| compound | symmetry | system | experiment | theory | remark | result |
|---|---|---|---|---|---|---|
| Mo(110) slab with a p(2×1) array of O adatoms in threefold-coordinated hollows (½ monolayer) | - | C atom (in C2H5O; bonded to 2 H, O and C) of reacted Si(OEt)4 (split into C6H15O3Si (on Mo and O) and C2H5O (on Mo)), coverage 0.89 per nm² | - | RPBE ΔSCF on r2SCAN+rVV10 geometries | its lab check passed, but had no case like this; other products may be lower | C 1s BE (vs. E_F, one-point calibration to experiment) 286.11 eV |
| a-In₂O₃ | - | In atom (bonded to 5 O; 3.41 Å from the defect) at interstitial H (charge +1; as a hydroxyl; nearest metals In at 2.6 Å, In at 2.7 Å, In at 2.8 Å, In at 2.9 Å and In at 3.1 Å) | - | LAK on r2SCAN geometries | such values missed their lab check, which had only other elements; a learned potential made the glass | indium-115 quadrupolar coupling C_Q -140 MHz |
| gas-phase dissociative ionization e⁻ + ZnEt(OMe) → Zn(OMe)⁺ + C2H5 + 2 e⁻ | - | - | - | ωB97M-V//ωB97X-D3(BJ) | not checked against measurements | thermodynamic energy threshold E_thr at 0 K 11.37 eV |
| the intermediate in the aqueous cleavage of the Si-O bond of Si(OSiH3)2(CH3)-OSiH3 (a cluster model of a low-k organosilicate) by HF2⁻ | - | 3 further explicit waters, etchant at 1 mol/L, associative path; at this point: adduct | - | B3LYP-D4/C-PCM | - | silicon–oxygen separation along the bond to the leaving group 1.847 Å; Si–F bond distance (new bond) 1.778 Å; ∠(new bond, bond to LG) 176 degrees |
| Al₂O₃ | R3̄c, No. 167 | corundum-type structure, in biaxial tension in (11-20), equal strains in the plane, free along its normal | - | HSE06 on r2SCAN geometries | past the first instability in r2SCAN; on a coarse k-mesh that may miss the band edges | energy gap E_g at the strain of maximum r2SCAN stress 5.16 eV |
| nonpolar Pbcn phase of HfO₂ with 6.25% of the cations replaced by Y, 3.12% by Ce and 1.56% of the O atoms removed for charge neutrality | - | stress-free, one quasi-random Hf29Y2CeO63 cell | - | r2SCAN+rVV10 | - | pseudocubic short-axis length 4.993 Å; pseudocubic lattice parameter b_pc, with a_pc ≤ b_pc ≤ c_pc 5.200 Å; longest pseudocubic lattice parameter 5.624 Å |
| initially bare AlN(10-10), after adsorbing 1.1 HF per nm² | - | 0.93 nm² cell | - | HSE06//r2SCAN+rVV10 | - | energy of the highest occupied electronic state in the slab's upper half, with the vacuum level at zero -6.68 eV; local LUMO energy in the slab's upper half (vacuum level as zero) -2.57 eV |
| polar o-phase (Pca21) ZrO₂ (001) film with 6 layers of metal ions and vacuum on both sides | - | polar axis c, with 2 × (O replaced by NH) on each face per 27 Å² cell, faces named by its polarization as cut | - | r2SCAN on r2SCAN+rVV10 geometries | not checked against measurements; the film left that phase as it relaxed, and what it became depends on the search; rough, as the bare film leaves this phase | substitution energy relative to the clean slab, per O replaced by NH, with NH₃ as reactant and H₂O as by-product (negative if exothermic) 1.082 eV |
| the reaction SiCl3I* → SiCl3* + I* on Si-terminated NiSi2(111) | - | - | - | RPBE//rev-vdW-DF2 | the reactant is unbound in this method, so this means little | activation energy (E_a) relative to the adsorbed reactant state 0.72 eV |
| α-cristobalite SiO₂(101) slab with single (Q3) silanols at a coverage of 4.9 nm⁻² | - | surface O atom (bonded to H and Si, and to Ta of the adsorbate; donating an H bond to O; level with the adsorbate-free surface's top heavy atom) beside the adsorbed product of the step Ta-O-H* + Hf(NMe2)4 → Ta-O-Hf(NMe2)3* + HNMe2 (earlier: TaCl5 binds at O-H and loses Cl as HCl, then H2O replaces the grafted group's Cl with OH, releasing HCl (four times)), coverage 0.61 per nm² | - | r2SCAN on r2SCAN+rVV10 geometries | the product may have lower forms | O Bader charge (ground state) -1.51 e; atoms-in-molecules (AIM) charge on O with the core vacancy present and its charge counted -0.90 e |
| HfO2 on Si(001) | - | O atom (bonded to 2 Hf at 1.98 to 1.99 Å with an angle of 128°; 2.5 Å into the amorphous HfO2 from the interface) in a stack | - | HSE06 | one small model of the interface | oxygen partial atomic charge (IAO scheme, ground state) -0.78 e |
| interstitial O near the interface of amorphous HfO2 on amorphous In3GaZn2O8 | - | 1.8 Å into the amorphous In3GaZn2O8 from interface 1, bonded to 1 Hf + 1 O at charge +2, bonded to 1 Hf + 2 Zn at charge -2 | - | HSE06 | one site in one model; a metastable level; the glass itself may hold the carrier; its depth differs with its charge; this method missed its lab check; includes rebonding | offset ΔQ of the potential energy minima in the configuration coordinate diagram, 0/-1 12.6 amu^½ Å |
| Co native oxide surface model: wurtzite CoO(0001), 5.7 OH/nm², all bridging | - | reaction Ru(EtCp)2 → C14H17Ru* + H* (by C-H scission, and then H2O leaves to the gas; Ru(EtCp)2 = bis(ethylcyclopentadienyl)ruthenium) at a full inhibitor layer of aniline (bound by aniline + OH* → C6H6N* + H2O; 3.6 per nm²), less one molecule per cell,, 1.40 nm² cell, gas at 10 Pa | - | transition-state theory on optB88-vdW//r2SCAN+rVV10 | not checked against measurements; an unconfirmed saddle; other bonds change too; the reference layer relaxed to a lower form; this method nearly closes the oxide's gap; with estimated vibrations | log10(k_rev/s⁻¹) at 250 °C 10.0 |
| wet-etch step in which HF and H₃O⁺ in water jointly break the Y-O bond of the Y₂O₃ cluster model YF₂(H₂O)-OY(OH)₂(H₂O) | - | 3 further explicit waters, etchant at 1 mol/L, its parts already together, a path on which the metal first binds the new group | - | ωB97M-V/SMD//B3LYP-D4 | this method missed its lab check; the metal has fewer neighbors than in many solids, so may react far more easily than its film; the metal may hold too few waters; ωB97M-V's barriers on metals are below measured ones; forms with a further bridge, which can be much lower, were left out | largest free energy barrier at 25 °C measured from the reactants or any preceding minimum 42.4 kJ/mol; log10 of the Eyring rate constant per bond (s⁻¹) at 25 °C and 1 M preassociated etchant 5.4 |
| Si-terminated fluorite CoSi2(111) with one surface Si vacancy per cell | - | cut with its top layer 0.77 Å above the next (Co) layer, 147 Å² surface cell | - | r2SCAN + Boltzmann transport | this method missed its lab check on pure metals | degree of diffuse electron scattering, 1 - p (0 when purely specular) 0.704; resistivity size-effect coefficient per surface, Δρ × t, thick-film limit 13.28 μΩ cm nm; non-specular (diffuse) scattering cross section per defect 57.3 Å²; Δ(ρd) at 1 defect/nm², relative to the clean surface 10.81 μΩ cm nm |
| electron-induced loss of a singly charged iodine cation from gas-phase FeI(CO)₂ leaving neutral Fe(CO)₂ and 2 free electrons | - | - | - | r2SCAN-D4//ωB97X-D3(BJ) | not checked against measurements; the double hybrid and the other functionals disagree; includes a large, rough spin-orbit shift | thermodynamic energy threshold E_thr at 0 K 13.57 eV |
| Al | Fm3̄m, No. 225 | under a constant hydrostatic tension of 2 GPa | Al (Fm-3m) at ambient pressure: a = 4.05 Å | RPBE | - | a-axis lattice constant 4.101 Å |
| anatase TiO₂ | - | Br_{O} center | - | DD-RSH-CAM | - | d_min(Br–O), q = +7 1.68 Å; distance of the Br atom from the lattice site, charge +7 2.27 Å; d_min(Br–O), q = +5 1.73 Å; distance of the Br atom from the lattice site, charge +5 1.87 Å; d_min(Br–O), q = +3 1.97 Å; distance of the Br atom from the lattice site, charge +3 1.61 Å |
| the gas-phase dissociative electron attachment e⁻ + AlMe2(CH2SiMe3) → AlMe(CH2SiMe3) + CH3⁻ | - | - | - | ωB97M-V//ωB97X-D3(BJ) | not checked against measurements | thermodynamic energy threshold E_thr at 0 K 3.60 eV |
| amorphous phase of InGaZnO₄ (270 K/ps quench) | - | Zn atom (neighbours O at 1.89, 1.92, 2.15 and 2.38 Å; nearest metal Zn at 3.03 Å; 1.73 Å from the defect) at an O vacancy (charge +2; the missing O was bonded to 1 In, 1 Ga and 1 Zn; nearest metals Zn at 1.7 Å, In at 2.1 Å, Ga at 2.9 Å, Zn at 3.2 Å and Zn at 3.5 Å) | - | r2SCAN ΔSCF | not checked against measurements; a learned potential made the glass; includes a lasting rearrangement of the glass; without the cell's charged background, about 0.2 eV higher per unit of positive charge | Zn 2p chemical shift in binding energy, referenced to the average of all Zn sites in the defect-free film 0.73 eV |
| the reaction Al(CH3CH(CH2)CH3)2* + RuCl4* → Al(CH3CH(CH2)CH3)2Cl* + RuCl3* on Al-terminated RuAl(100) | - | - | - | harmonic transition-state theory on rev-vdW-DF2 | this method missed its lab check on barriers; the barrier may be too low, as DFT didn't follow the whole path | log10 k_fwd (s⁻¹ per site, unit coverages) at 200 °C 10.3; log10 k_fwd (s⁻¹ per site, unit coverages) at 300 °C 10.6; log10 k_fwd (s⁻¹ per site, unit coverages) at 400 °C 10.9 |
| Zn-doped m-ZrO₂ (P21/c), 9.38 cat% Zn, with 4.69% compensating O vacancies | - | stress-free, one quasi-random Zr29Zn3O61 cell | - | LDA | not checked against measurements | ⟨ε_∞⟩ 5.15 |
| beta-Si₃N₄ | - | Hᵢ-C_{Si}, charge 0, spin 1/2, about Cs symmetry, nucleus: N with 1 C at 1.47 Å and 2 Si at 1.77 to 1.80 Å, 1.47 Å from the atom with the most spin, mean of 2 alike | - | r2SCAN on HSE06 geometries | this charge is never the stable one; the sign means little, as η is near 1 | ¹⁴N quadrupole coupling constant e²qQ/h -3.57 MHz |
| ZrHfO₄ | P1̄, No. 2 | Y_{Zr} center, an ordered alloy | - | r2SCAN | - | number of unpaired electrons per defect of charge +1 0.0; number of unpaired electrons per defect of charge 0 1; number of unpaired electrons per defect of charge -1 0.0 |
| a-Ga₂O₃ | - | O atom (bonded to 3 Ga; 3.00 Å from the defect) at interstitial H (charge +1; as a hydroxyl; nearest metals Ga at 2.3 Å, Ga at 2.4 Å, Ga at 2.4 Å, Ga at 2.8 Å and Ga at 3.0 Å) | - | LAK on r2SCAN geometries | such values missed their lab check; a learned potential made the glass | ¹⁷O quadrupole coupling C_Q (eQV_zz/h) 4.95 MHz |
| zinc-blende GaSb | F4̄3m, No. 216 | Alᵢ center | - | r2SCAN+rVV10 with HSE06 band edges + a hydrogenic model with r2SCAN's band mass | an unsure finite-size correction; a lower state may be missing; spin-orbit coupling matters here, and is left out | (+1/0) CTL above the VBM 0.88 eV; donor ionization energy (+1/0) 0.00 eV |
| transition state 2 for aqueous-phase rupture of the Si–O bond by H₂O with H₂SO₄ assistance in a Si(OH)₂F-OSiH₃ cluster representing SiO₂ | - | 3 further explicit waters, etchant at 1 mol/L, its parts already together, associative path; at this point: H transfer | - | ωB97M-V/SMD//B3LYP-D4 | - | WBI of the Si–O bond to the leaving group 0.52; intrinsic atomic orbital (IAO) charge on the Si center 1.93 e; IAO charge on the leaving O -1.00 e |
| Co(CH₂CHCH₂)(CO) on the Al/Co-terminated (110) surface of CoAl | - | - | - | rev-vdW-DF2 | - | length of the C–H bond in the adsorbed state 1.18 Å; d_max(C-C) within the adsorbate 1.48 Å; length of the Co–O bond in the adsorbed state 1.97 Å; length of the C–O bond in the adsorbed state 1.26 Å |
| gas-phase dissociative electron attachment e⁻ + tBuF → CH3CFCH3 + CH3⁻ | - | parent molecule: tert-butyl fluoride | - | r2SCAN-D4//ωB97X-D3(BJ) | not checked against measurements | thermodynamic energy threshold E_thr at 0 K 3.54 eV |
| amorphous In-Ga-Zn oxide (In:Ga:Zn = 2:1:1) | - | In atom (bonded to 5 O at 2.07 to 2.28 Å), defect-free, quenched sample 4 | - | r2SCAN with semicore states | such values missed their lab check, which had only other elements; a learned potential made the glass | indium-115 quadrupolar coupling C_Q -211 MHz |
| gas-phase dissociative ionization e⁻ + GaMe(nPr) → Ga(nPr) + CH3⁺ + 2 e⁻ | - | - | - | ωB97M-V//ωB97X-D3(BJ) | not checked against measurements | thermodynamic energy threshold E_thr at 0 K 11.17 eV |
| clean Co(0001) | - | Ru atom (in C8H10O2Ru; bonded to 6 C, and to 2 Co of the surface) of the adsorbed product of the step Ru(dmbd)(CO)3 → Ru(dmbd)(CO)2* + CO* (dmbd = 2,3-dimethylbutadiene), coverage 1.19 per nm² | - | r2SCAN ΔSCF on r2SCAN+rVV10 geometries | not checked against measurements; the product may have lower forms; less sure for a transition metal in a compound | core-level Ru 3d5/2 binding-energy shift (relative to Ru bonded to 7 C in gaseous Ru(dmbd)(CO)3, after adding the adsorbate-free surface's work function) -2.36 eV; initial-state part of the Ru 3d5/2 shift (relative to Ru bonded to 7 C in gaseous Ru(dmbd)(CO)3, after adding the adsorbate-free surface's work function) 0.19 eV; final-state (screening) part of the Ru 3d5/2 shift (relative to Ru bonded to 7 C in gaseous Ru(dmbd)(CO)3, after adding the adsorbate-free surface's work function) -2.55 eV |